Calculated properties

At the PBEsol+D3(BJ) level, In₄CO₄ (Cmc2₁) shows a calculated VBM–CBM gap of 1.08 eV.

According to GW (G₀W₀@r2SCAN), CdGaPSe (R3m) has a calculated VBM–CBM gap of 1.63 eV.

At the BLYP level, the chromium iridium telluride CrIr₂Te₄ (C2/m) shows a calculated VBM–CBM gap of 0.00 eV.

At the DFT-HSE06 level, CaTl2MoWO8 (R3m) shows a calculated VBM–CBM gap of 4.56 eV.